Calculated properties

[r²SCAN] hexagonal Al1 Au1 Zr1 in P-6m2: Fermi-level DOS including spin-orbit effects = 0.49 per eV per atom
[r²SCAN] orthorhombic Ga1 In1 Sn1 Y1 in Pmmm: Fermi-level DOS including spin-orbit effects = 0.39 per eV per atom
[r²SCAN] monoclinic Au2 Pd1 Sn2 in C2/c: Fermi-level DOS including spin-orbit effects = 0.32 per eV per atom
[r2SCAN+rVV10] Ni2CrTe3 in P21/m: Fermi-level DOS including spin-orbit effects = 0.43 per eV per atom